DFT results

Within HSE06 on r2SCAN geometries, a Ga atom (bonded to 4 O; 3.10 Å from the defect) at an O vacancy holding one H (charge -1; as H on metal; the missing O was bonded to 3 Ga; nearest metals Ga at 1.8 Å, Ga at 1.8 Å, Ga at 1.9 Å, Zn at 3.6 Å and Ga at 3.6 Å) in amorphous Ga-Zn oxide (Ga:Zn = 5:1) (remark: such values missed their lab check; a learned potential made the glass; metals trap two of the electrons) is found to have a quadrupole coupling C_Q of ⁷¹Ga of -10.9 MHz.